KScSeS (#160)
functional: r2SCAN+rVV10
volume: 24.1 Å³ per atom